Computed values

Crystal; Space group; Case; Functional; Result
ZrTiS2Se2; P3m1, No. 156; ε_biaxial = -3%, strain plane (0001); MS2; calculated energy separation between the highest filled and lowest empty states 0.000 eV
K4CdP2; R-3m, No. 166; V_K⁰ (10-fold site), 28-atom host supercell; PBE0; "calculated energy separation between the highest filled and lowest empty states 1.175 eV; M_tot per cell 1 μ_B; maximum atom-resolved spin moment 0.109 μ_B"
NaBeSb; P63/mmc; Al substituting for Be, under -1.6% of biaxial strain in the (0001) plane, 1 in 8; HSE06 hybrid DFT; calculated energy separation between the highest filled and lowest empty states 0.000 eV
Ge2Si; C2/m; neutral Si vacancy (next to 2 Ge and 2 Si), 36-atom cell; DFT (PBEsol); calculated energy separation between the highest filled and lowest empty states 0.000 eV
BeBr2; Ibam, No. 72; V_Br⁰, 30-atom host supercell; HSE06@PBE; "calculated energy separation between the highest filled and lowest empty states 2.521 eV; M_tot per cell 1 μ_B; maximum atom-resolved spin moment 0.073 μ_B"
ordered Ge0.875Sn0.125; P3m1, No. 156; V_Ge⁰ (site 7 of 7), 32-atom host supercell; DFT (PBEsol); calculated energy separation between the highest filled and lowest empty states 0.000 eV
TiMo3S8; P-6m2, No. 187; -; rVV10; calculated energy separation between the highest filled and lowest empty states 0.000 eV
Ge; -; As_Ge, doped with 6.25% arsenic; GFN1-xTB (tight binding); calculated energy separation between the highest filled and lowest empty states 0.000 eV
MoSSe; P3m1, No. 156; Bi_Se (site 2 of 4), substituted fraction x = 1/12; r2SCAN+rVV10; calculated energy separation between the highest filled and lowest empty states 0.000 eV
SiGe7; Cmm2; neutral H interstitial, under -1% of biaxial strain in the (110) plane, 32-atom cell; DFT-LDA; calculated energy separation between the highest filled and lowest empty states 0.000 eV
ordered In0.5Ga0.5Te; P3m1, No. 156; -; rev-vdW-DF2; calculated energy separation between the highest filled and lowest empty states 0.066 eV
ordered Ge0.1875Si0.8125; Pm, No. 6; Ga_Si (site 7 of 13), doped with 7.69% gallium; DFT (PBEsol); calculated energy separation between the highest filled and lowest empty states 0.000 eV
SnC; P63mc; neutral C vacancy (site 2 of 2), 32-atom cell; DFT-LDA; calculated energy separation between the highest filled and lowest empty states 0.000 eV
ordered Ge0.8Si0.2; I-4m2, No. 119; Bi_Ge (site 1 of 5), substituted fraction x = 1/40; DFT (PBE); calculated energy separation between the highest filled and lowest empty states 0.000 eV
GeSb2Se4; -; V_Ge⁰ in a sheet, 28-atom host supercell; DFT-LDA; calculated energy separation between the highest filled and lowest empty states 0.000 eV
ZrWN2; P3, No. 143; Hf_Zr (3-fold site), substituted fraction x = 1/9; DFT (PBEsol); calculated energy separation between the highest filled and lowest empty states 0.000 eV